Calculated properties

- monoclinic Rb$_2$Ga$_2$As$_2$O (No. 12): MACE-MPA-0+D3(BJ) (machine-learned potential) Debye temperature (elastic) 232.4 K
- Fe3Co (P4/nmm): EV93 electronic density of states near the Fermi level (within about 0.2 eV) 0.412 states/eV per atom, spin polarisation in the vicinity of the Fermi level -28.24 %, largest on-site spin moment 2.703 μ_B
- (010)-oriented monoclinic La$_3$Ga$_2$Ge$_4$ surface (No. 12), 8.5 Å thick film: HISS electron work function 3.8 eV
- monoclinic Bi$_3$Te$_4$ (No. 12): rev-vdW-DF2 electronic density of states near the Fermi level (within about 0.4 eV) 0.444 states/eV per atom
- (11$\bar{2}$0)-oriented rhombohedral BaOsF$_6$ surface (No. 148), 3.7 Å thick film: HSE06 net magnetization 0.2 μB/atom
- cubic SnZn$_3$S$_4$ (No. 215): rev-vdW-DF2 cell volume per atom 23 Å³/atom
- (101)-oriented tetragonal BaAl$_2$Te$_4$ surface (No. 125), 5.2 Å thick film: HSE06 valence band maximum below the vacuum level 5.6 eV
- (11$\bar{2}$0)-oriented hexagonal TiTaAlN surface (No. 187), 6.0 Å thick film: HSE06 electron work function 3.5 eV
- TaBSe (R-3m), sheet, 1 layer: HSE06+D3(BJ) calculated E$_{gap}$ 0.0 eV
- trigonal NbCoP (No. 157), neutral vacancy on the Co sublattice (V$_{Co}$), 27-atom supercell, referenced to the pure elements: r²SCAN+rVV10 E$_{form}$ 1.1 eV
- Mn2Rh3Sb (P-3m1), (10-10) surface, 7.5 Å film: PBEsol+DMFT calculated E$_{gap}$ 0.0 eV
- RhPt5, (100) film, about 10 Å thick: PBEsol calculated E$_{gap}$ 0.0 eV